With ωB97M-V/SMD//B3LYP-D4, we obtain for hydrolytic Si–N scission mediated by aqueous HF in a Si(NH₂)₂F-NHSiH₃ cluster representing silicon nitride (3 additional explicit water molecules, 1 M etchant, associative mechanism) (remark: this method missed its lab check) a Gibbs free energy of intermediate 6 (adduct) relative to the separated reactants at 25 °C of -58.0 kJ mol⁻¹, a Gibbs energy of the seventh transition state relative to the separated reactants (Si-N breaks, 25 °C) of -44.1 kJ/mol and a ΔG(separated reactants → product complex) at 25 °C of -77.0 kJ mol⁻¹.
Calculations on the aqueous cleavage of the Si-N bond of Si(NH2)3-N(SiH3)2 (a cluster model of silicon nitride) by water (helped by HF) (3 further explicit waters, etchant at 1 mol/L, associative path) with ωB97M-V/SMD//B3LYP-D4 (remark: this method missed its lab check) yield a Gibbs free energy of intermediate 6 (adduct) relative to the separated reactants at 25 °C of -13.1 kJ mol⁻¹, a Gibbs energy of the seventh transition state relative to the separated reactants (Si-N breaks, 25 °C) of -7.1 kJ/mol and a ΔG(separated reactants → product complex) at 25 °C of -80.4 kJ mol⁻¹.